First-principles data

DFT-r2SCAN gives the Ni adatom on Al/Ni-terminated D513 Ni2Al3(01-11) (unreconstructed surface, lowest-energy termination) (remark: not checked against measurements; a lower form of the defect may exist; uses lower magnetic states in which it wasn't relaxed; this ideal face wouldn't be stable in equilibrium) an effective formation energy E_f,eff at T = 300 °C, referenced to the stoichiometric bulk of 1.34 eV.
DFT-r2SCAN predicts that a vacant Sc site (Va_{Sc}) in cubic scandium trialuminide (space group Pm-3m) (remark: this method missed its lab check on diffusion in compounds) has an effective E_f of the defect in stoichiometric material at 300 °C of 1.27 eV.
DFT-PBEsol predicts that Ru on Al's site paired with one Al vacancy in RuAl (space group Pm-3m) (remark: the same calculation in r2SCAN missed its lab check on diffusion in compounds; its lowest form is Ru vacancy plus 2 × Ru on Al's site; uses lower magnetic states in which it wasn't relaxed) has an effective E_f of the defect in stoichiometric material at 300 °C of 2.95 eV.
DFT-r2SCAN gives an adatom of ruthenium on the Ru–Si-terminated (110) facet of RuSi in the CsCl structure (unreconstructed surface) (remark: not checked against measurements; its lowest form is Ru on Si's site plus Si adatom; uses lower magnetic states in which it wasn't relaxed) an effective formation energy E_f,eff at T = 300 °C, referenced to the stoichiometric bulk of 3.12 eV.
RPBE predicts that interstitial Mo in Al5Mo (space group R-3c) (remark: not checked against measurements; its lowest form is Mo on Al's site plus Al interstitial) has an effective E_f of the defect in stoichiometric material at 300 °C of 5.98 eV and a complex binding energy for Mo on Al's site and Al interstitial (isolated defects minus complex) of 0.50 eV.
DFT-PBEsol predicts that a vacant Al site (Va_{Al}) in orthorhombic Cu3Al (space group Pmmn) (with b the longer of the a and b axes) (remark: the same calculation in r2SCAN missed its lab check on diffusion in compounds; its lowest form is Cu vacancy plus Cu on Al's site) has an effective E_f of the defect in stoichiometric material at 300 °C of 1.41 eV.
DFT-r2SCAN predicts that Re–Al vacancy pair in tetragonal Re2Al (space group I4/mmm) (remark: this method missed its lab check on diffusion in compounds; uses lower magnetic states in which it wasn't relaxed) has an effective E_f of the defect in stoichiometric material at 300 °C of 5.42 eV.
DFT-r2SCAN predicts that a vacant Al site (Va_{Al}) in hexagonal Al3Y (space group P63/mmc) (remark: this method missed its lab check on diffusion in compounds) has an effective E_f of the defect in stoichiometric material at 300 °C of 1.63 eV.